orthorhombic PtZn₃ (space group Pmmn) by MACE-MPA-0 (machine-learned potential) -> volume 14 Å³ per atom
orthorhombic TiNb₃Al₆Pt₆ (space group Pmm2) by r2SCAN+D3(BJ) -> volume 15 Å³ per atom